DFT results

r²SCAN+D3(BJ) gives ordered AuBr₀.₅I₀.₅ [Cmme] a lattice constant a of 5.947 Å, a lattice constant b of 6.075 Å and a lattice constant c of 13.27 Å.
r²SCAN+SOC gives the point defect Ti_{W}× in Ti₂W [P3̄m1] (27-site supercell, μ_Ti at the Ti-rich limit) a defect formation energy of 0.33 eV.